First-principles data

tetragonal SrPd2ZnGa in I-4m2, neutral Pd-site vacancy, 25-atom supercell, referenced to the pure elements by DFT-r2SCAN → ΔEf 1.57 eV
InGa4PSb4 in R3m, (11-20) surface, 6.4 Å film by DFT-HSE06 (remark: doubtful: it includes the strain energy of another functional's geometry) → surface energy σ 0.48 J/m²
tetragonal TiFe2Al5 (100) in I4/mmm, 7.8 Å slab by DFT-r2SCAN → net magnetic moment μ 0.67 μB/atom
tetragonal Ca5Cu2Cd in I4/mcm, neutral Cu-site vacancy, 32-atom supercell, referenced to the pure elements by r²SCAN+D3(BJ)-ATM+SOC (remark: doubtful: it includes the strain energy of another functional's geometry) → ΔEf 0.64 eV
monoclinic PdNi2Sn4 (001) in C2/m, 5.1 Å slab by r²SCAN+rVV10 → surface energy σ 1.19 J/m²
cubic MgTl2CoF6 in Fm-3m, Pb dopant on a Tl site, 1/6 substitution by DFT-PBEsol → lattice parameter along the a axis 8.182 Å, mean distance between the dopant and its 12 nearest neighbours 2.767 Å, relative change in volume per atom 0.179 %
tetragonal ScPt9Sn2 in P4/mmm, neutral Pt-site vacancy (site 3 of 4), calculated in a cell of 24 atoms by DFT-HSE06 → density of states N(E) averaged over approximately EF ± 0.4 eV 0.397 states/eV per atom
orthorhombic Nb6Mo5Co in Immm by PET-OMat-S (machine-learned potential) → Hill-averaged shear modulus GH 68.56 GPa, aggregate Young's modulus Y (VRH) 185.1 GPa, Hill-averaged Poisson ratio 0.350, longitudinal wave velocity of the polycrystalline aggregate 5.691 km s⁻¹, transverse wave speed cT in a polycrystalline solid 2.736 km s⁻¹, elastic Debye temperature θD 359.3 K
Hf6GaBi2 in P-62m, (10-10) surface, 19.7 Å film by DFT-r2SCAN → nearest-neighbor distance averaged over all atoms 2.823 Å, film thickness t from the outermost nuclear positions 17.91 Å, smallest interatomic separation 2.663 Å
LiFeAl2O6 in C2/m, (010) surface, 4.2 Å film by PET-OMat-S+D3(BJ) (machine-learned potential) (remark: not the ground state) → surface energy σ 1.75 J/m²
tetragonal MnBi2S4 in I4_1/amd by DD-r²SCANH → calculated widest DOS gap near the Fermi level EF 2.089 eV, calculated HOMO-LUMO energy gap ΔEHL 2.089 eV, largest single-site spin moment (m_max) 4.281 μB
ThAsS in P4/nmm by DFT-r2SCAN → lattice parameter along the a axis 4.036 Å, length of lattice vector c 8.331 Å, ρ 8.297 g cm⁻³, nearest-neighbor distance averaged over all atoms 2.920 Å, smallest interatomic separation 2.854 Å